Computed values

| crystal | symmetry | method | remark | ΔH_mix relative to V2In (I4/mmm) and Ti2In (I4/mmm) [meV atom⁻¹] |
|---|---|---|---|---|
| Ti-V-In compound TiV3In2 | Amm2 | rSCAN | doubtful: it includes the strain energy of another functional's geometry | 51.83 |